crystal	symmetry	case	method	calculated Eg (direct) [eV]
tetragonal ordered In0.8Al0.2P0.2As0.8(100) slab	I-4m2, no. 119	6.3 Å film	HISS	1.616
monoclinic GaAl2AsSb2(010) slab	Cm, no. 8	4.2 Å film	HSEsol	2.168